First-principles data

According to r2SCAN+rVV10, a film of tetragonal ZrH2(101) on tetragonal Cu2CdSiTe4(103) (remark: this method failed a lab check: work of separation) has a work of separation (WoS) of 1.05 J m⁻².

At the r2SCAN+rVV10 level, a film of orthorhombic Nb2C(011) on cubic NiAl(110) shows a work of separation (WoS) of 2.63 J m⁻², a minimum interfacial distance of 2.15 Å and a CPD of -1.05 eV.

According to r2SCAN+rVV10, Fd-3m C(110) on Pm-3m CsBr(110) has a minimum interfacial distance of 3.28 Å.

According to r2SCAN+rVV10 with HSE06 band edges, Fm-3m LiF(100) on R-3m B6O(10-11) has a valence band offset (LiF relative to B6O) of -5.12 eV and a conduction band offset (LiF relative to B6O) of 3.93 eV.

According to r²SCAN, TiMo (space group Cmmm) has a density ρ of 7.55 g/cm³, a formation energy ΔEcp relative to the most competing phases of 55 meV/atom, an E_coh of 5.22 eV atom⁻¹ and a N(EF) of 1.09 per eV per atom.

At the r²SCAN level, cubic MnCo (space group Pm-3m) shows an incompressibility of 206 GPa.

At the HSE06 with r2SCAN's spin-orbit shift level, 1L-CaFI/1L-MoO3 (remark: unreliable, as it has next to no gap) shows a theoretical Eg(MoO3) of 3.04 eV and a theoretical Eg(CaFI) of 5.25 eV.

At the r2SCAN+rVV10 with HSE06 band edges level, the orthorhombic AlInN2(100) [wurtzite (11-20)]/rhombohedral B6P(01-12) interface shows a valence band offset (AlInN2 relative to B6P) of -0.904 eV and a conduction band offset (AlInN2 relative to B6P) of -1.59 eV.

At the HSE06+SOC level, the junction between AlxGa1−xAs (x = 0.25) and In0.25Al0.75As0.4375P0.5625, strained to In0.125Al0.875As (001) shows a conduction band offset (In0.25Al0.75As0.4375P0.5625 relative to Al0.25Ga0.75As) of -0.0537 eV, a valence band offset (Al0.25Ga0.75As relative to In0.25Al0.75As0.4375P0.5625) of 0.503 eV, a theoretical Eg(Al0.25Ga0.75As) of 1.47 eV and a theoretical Eg(In0.25Al0.75As0.4375P0.5625) of 1.92 eV.

According to r2SCAN+rVV10, Fm-3m InTe(110) on Pmmm KAuO2(011) (remark: this method failed a lab check: work of separation) has a work of separation (WoS) of 0.420 J m⁻².

At the r²SCAN level, tetragonal Li3Au3Sn2 (space group P-4m2) shows a ΔHf of -0.4 eV atom⁻¹.

According to r2SCAN+rVV10, a film of cubic NdPdBi(110) on cubic ZnS(110) has a work of separation (WoS) of 0.788 J m⁻², a minimum interfacial distance of 2.58 Å and an interface dipole Δ of -1.01 eV.

At the HSE06+SOC level, the junction between AlxGa1−xP (x = 0.5625) and AlAs1−xPx (x = 0.875), strained to Al0.5625Ga0.4375P (001) shows a conduction band offset (AlAs0.125P0.875 relative to Al0.5625Ga0.4375P) of -0.271 eV, a valence band offset (Al0.5625Ga0.4375P relative to AlAs0.125P0.875) of 0.139 eV, a theoretical Eg(Al0.5625Ga0.4375P) of 2.24 eV and a theoretical Eg(AlAs0.125P0.875) of 2.10 eV.

According to r2SCAN+rVV10, a film of hexagonal Hf(0001) on rhombohedral Al4C3(0001) has a minimum interfacial distance of 2.41 Å and an interface dipole Δ of 0.801 eV.

According to r2SCAN+rVV10 with HSE06 band edges, the cubic LuN(100)/cubic Ge(111) interface has a valence band offset (LuN relative to Ge) of -0.830 eV and a conduction band offset (LuN relative to Ge) of -0.437 eV.

According to r2SCAN+rVV10 with HSE06 band edges, Pm-3m YZn(100) on F-43m AlP(100) (remark: this method failed a lab check: a barrier's change between two metals on one substrate) has an electron Schottky barrier of 0.770 eV and a hole Schottky barrier of 1.49 eV.

At the r2SCAN+rVV10 with HSE06 band edges level, Pbcn Mo2C(010) on Imm2 SrSi6N8(010) (remark: this method failed a lab check: a barrier's change between two metals on one substrate) shows an electron Schottky barrier of 2.10 eV and a hole Schottky barrier of 2.34 eV.

At the r2SCAN+rVV10 level, a film of hexagonal YSi2(10-11) on hexagonal Ta2GaC(0001) shows a work of separation (WoS) of 3.76 J m⁻², a minimum interfacial distance of 2.55 Å and a CPD of -0.965 eV.

At the r2SCAN+rVV10 level, monolayer SnSe2 on Ir(111) (remark: the sheet didn't stay whole) shows an ideal work of separation (unrelaxed) of 4.45 J m⁻², an out-of-plane spacing between the 2D layer and the electrode of 1.91 Å, a contact work function of 5.54 eV and a vacuum level with the sheet relative to that without it of -0.00751 eV.

At the r2SCAN+rVV10 level, a film of trigonal ZrS2(0001) on tetragonal K2HgO2(001) shows a work of separation (WoS) of 0.318 J m⁻², a minimum interfacial distance of 3.19 Å and an interface dipole Δ of 2.21 eV.

At the r2SCAN+rVV10 level, a film of hexagonal YCu5(10-10) on hexagonal Ru(10-11) shows a work of separation (WoS) of 3.94 J m⁻², a minimum interfacial distance of 2.43 Å and a CPD of -1.63 eV.

At the HSE06+SOC level, In0.25Ga0.75P/GaAs0.3125P0.6875 on GaAs0.5625P0.4375(001) shows a conduction band offset (GaAs0.3125P0.6875 relative to In0.25Ga0.75P) of -0.0412 eV, a valence band offset (In0.25Ga0.75P relative to GaAs0.3125P0.6875) of -0.191 eV, a theoretical Eg(In0.25Ga0.75P) of 2.16 eV and a theoretical Eg(GaAs0.3125P0.6875) of 1.93 eV.

At the r2SCAN+rVV10 level, a film of cubic NiAl(110) on tetragonal GeO2(110) shows a minimum interfacial distance of 1.84 Å and an interface dipole Δ of -1.24 eV.

According to r2SCAN+rVV10, a film of hexagonal WSe2(0001) on cubic NaF(100) has a work of separation (WoS) of 0.254 J m⁻², a minimum interfacial distance of 3.21 Å and an interface dipole Δ of 0.162 eV.

According to r2SCAN+rVV10 with HSE06 band edges, the monoclinic ZnSiO3(110)/tetragonal CuInS2(101) interface has a valence band offset (ZnSiO3 relative to CuInS2) of -2.99 eV and a conduction band offset (ZnSiO3 relative to CuInS2) of 1.37 eV.

At the r2SCAN+rVV10 level, Immm V3B4(001) on Pnnm FeSe2(101) shows a minimum interfacial distance of 2.38 Å and an interface dipole Δ of -0.382 eV.

At the r2SCAN+rVV10 level, a film of hexagonal Ti2AlN(0001) on orthorhombic KO(111) shows a minimum interfacial distance of 3.46 Å and an interface dipole Δ of 2.81 eV.

At the r2SCAN+rVV10 with HSE06 band edges level, cubic ThN(111)/orthorhombic PbO(100) (remark: this method failed a lab check: a barrier's change between two metals on one substrate) shows an electron Schottky barrier of 0.200 eV and a hole Schottky barrier of 2.70 eV.

At the r²SCAN level, a rhombohedral BaSrPb6(01-12) slab (space group R3m) shows a surface energy of 0.5 J m⁻².

At the r2SCAN+rVV10 with HSE06 band edges level, Fm-3m Al(110) on Cm ScAl3N4(010) [wurtzite (11-20)], fit 2 (remark: this method failed a lab check: a barrier's change between two metals on one substrate) shows an electron Schottky barrier of 1.69 eV and a hole Schottky barrier of 3.35 eV.

According to r2SCAN+rVV10, a film of cubic ZnS(110) on rhombohedral BiFeO3(11-20) has a work of separation (WoS) of 1.06 J m⁻², a minimum interfacial distance of 1.95 Å and an interface dipole Δ of 1.29 eV.

At the r2SCAN+rVV10 with HSE06 band edges level, the hexagonal CdSe(11-20)/orthorhombic Ca2Si(001) interface shows a valence band offset (CdSe relative to Ca2Si) of -1.87 eV and a conduction band offset (CdSe relative to Ca2Si) of -1.09 eV.